| Formula | Space group | Functional | Volume per atom [Å3/atom] |
|---|---|---|---|
| tetragonal Au2AsPS8 | P-4 | MACE-MPA-0 (machine-learned potential) | 23.2 |
| tetragonal Au5Zn4Sn | P4/mmm | DFT-r2SCAN | 16.9 |